Simulation summary

[r²SCAN] cesium lutetium titanium oxide CsLuTi₂O₆ (Amm2), 4.5 GPa: electron band mass = 1.56 m_0
[LDA] W-Al compound WAl₃ (I4/mmm): cell volume per atom = 15 Å3/atom